Computed values

amorphous InGaZnO4 with a low mass density of 5.53 g cm⁻³, O atom (bonded to 1 In, 1 Ga and 1 Zn; 2.90 Å from the defect) at an O vacancy holding two H (charge +2; as one H on metal and a hydroxyl; the missing O was bonded to 2 In, 1 Ga and 1 Zn; nearest metals Ga at 1.7 Å, Zn at 2.0 Å, In at 2.6 Å, In at 2.9 Å and Ga at 3.1 Å); DFT-r2SCAN (remark: not checked against measurements; a learned potential made the glass; without the cell's charged background, about 0.2 eV higher per unit of positive charge; with the core hole its sign may differ); initial-state O 1s core-level binding energy shift relative to the O average in the defect-free film: 0.05 eV; initial-state O 1s core-level binding energy shift relative to the same atom in the defect-free structure: 0.29 eV